Al2C3InNb6 [Cm] was studied in BEEF-vdW, where its density of states within about 0.4 eV of the Fermi energy equals 0.382 states/eV per atom and its mixing energy relative to Nb2InC and Nb2AlC in the R3m structure equals 12.49 meV per atom.
Within TPSS, Pd2Si2Sr [I4/mmm] is found to have a density of states within about 0.2 eV of the Fermi energy of 0.577 states/eV per atom.
Na2CdTe2 [P3m1] was studied in PET-OMAD-S (machine-learned potential), where its G_VRH equals 10.66 GPa, its polycrystalline Young's modulus (Hill) equals 27.70 GPa, its C11 equals 43.27 GPa, its C12 equals 21.72 GPa, its C13 equals 13.25 GPa and its C33 equals 30.18 GPa.
PbRhTa [F-43m] (at the lattice parameters of TaRhSn) was studied in GW (G0W0@HSE06), where its calculated energy band gap equals 1.45 eV.
Ag2O4SiZn [I-42m] was studied in DD-r2SCANH, where its calculated energy band gap equals 2.99 eV.
BaCdPt2Al [I-4m2] was studied in AM05, where its E_form equals -0.59 eV/atom.
Within vdW-DF-C09, AlCuTiZn [Pmmm] (remark: without LO-TO splitting) is found to have a top zone-centre optical mode of 372 cm-1.
CdHfN2 [R-3m] was studied in GAM, where its G_VRH equals 56.41 GPa, its polycrystalline Young's modulus (Hill) equals 151.2 GPa, its C11 equals 344.6 GPa, its C12 equals 95.11 GPa and its C13 equals 76.06 GPa.